Computed values

formula	space group	functional	density of states at the Fermi level [per eV per atom]
Gd2Fe12P7	No. 6	r2SCAN	0.47
Pd2B	No. 58	r2SCAN	0.26